Simulation summary

crystal; system; theory; remark; Bader charge per area on the Si (positive = electron loss) [e/nm²]
CsCl-type NiAl(110)/6.9 Si atoms per nm²/CsCl-type NiAl(110) junction; stacking from bottom to top, close-packed rows parallel; r2SCAN; "an idealized interface; a lower structure may exist"; -0.4
bcc W(110)/W(110) interface with 3.5 × 10¹⁴ Si atoms/cm² between the two sides; stacking from bottom to top, close-packed rows parallel; r2SCAN; an idealized interface; -1.4